crystal  case  theory  remark  molecular adsorption energy (negative if bound) [eV]
Ru(0001) (clean surface)  bis(hexafluoroacetylacetonato)copper adsorbed on a full inhibitor layer of aniline (bound by aniline → C6H6N* + ½ H2; 1.9 per nm²), 1.57 nm² cell  optB88-vdW//r2SCAN+rVV10  not checked against measurements  -2.42